Computed values

Task: estimate the r²SCAN+U+rVV10 result for MoMnTeO6 (#18) (at 300 K).
Answer: median group velocity vg of the heat carriers 2.1 km s⁻¹